## Al2Y (P6/mmm)
vdW-DF3-opt2 results
volume: 20.7 Å³ per atom

## ZnFr2Te2 (Ibam)
PET-MAD-S 1.6 (machine-learned potential) results
volume: 45.3 Å³ per atom

## 3R-MoSe2 (R3m)
rev-vdW-DF2 results
lowest optical phonon at the zone centre (negative if imaginary): 165.0 cm⁻¹

## Ti2Te (I4/mmm)
HSE06 hybrid DFT results
theoretical band gap: 0.00 eV

## H4ZnO2Br2 (C2/m)
DFT (PBEsol) results
density: 3.219 g/cm³
mean distance to the nearest neighbour: 1.390 Å
lattice constant a: 9.183 Å
lattice constant b: 8.494 Å
lattice constant c: 3.782 Å
β of the conventional cell: 114.0 °

## AlTlCu2S4 (I-42m)
HSE12s results
volume: 20.4 Å³ per atom

## B2NAs (I-42d)
DFT (PBEsol) results
lowest optical phonon at the zone centre (negative if imaginary): 255.8 cm⁻¹
mean lattice thermal conductivity at 300 K: 99.08 W/(m K)
lattice thermal conductivity across the c axis at 300 K: 101.0 W/(m K)
lattice thermal conductivity along the c axis at 300 K: 95.15 W/(m K)
mean lattice thermal conductivity at 300 K with a single isotope of each element: 101.4 W/(m K)

## K2PtAs2 (Cmcm)
DFT (PBEsol) results
remark: doubtful: the gap is so narrow that the bands may be crossed or inverted
theoretical band gap: 0.03 eV